We ran optB88-vdW//r2SCAN+rVV10 on the reaction [C6H6N]* + Ru(EtCp)2 → EtCp* + [C6H6N]Ru(EtCp) (Ru(EtCp)2 = bis(ethylcyclopentadienyl)ruthenium) at a full inhibitor layer of aniline (bound by aniline → C6H6N* + ½ H2; 4.3 per nm²) on pristine (110) surface of NiAl (0.92 nm² cell) (remark: not checked against measurements; a structure isn't fully relaxed; a surface atom is drawn up, over an unknown barrier; from a constrained structure, not a true saddle) and found that its transition-state energy (relative to the separated reactants) is 4.14 eV and its activation barrier (from the adsorbed state) is 5.16 eV.